VSnSe4 [P2/m, #10] / LDA / density of states within about 0.2 eV of the Fermi level: 0.571 states/eV per atom / spin polarisation near the Fermi level: 37.37 % / largest spin moment on one atom: 0.929 μB
rock-salt RbF [Fm-3m], (001) surface, 11.5 Å film / HSE06 / electron affinity: 0.57 eV
HfSi2N4 [Pm, #6] / LDA / density: 5.761 g/cm³ / mean distance to the nearest neighbour: 1.766 Å / lattice constant a: 7.732 Å / lattice constant b: 3.039 Å / lattice constant c: 7.832 Å / β of the conventional cell: 114.4 °
ordered GeTe0.5Se0.5 [R3m, #160], (11-20) face, 8.1 Å thick film / GGA-PBE / electron affinity: 4.17 eV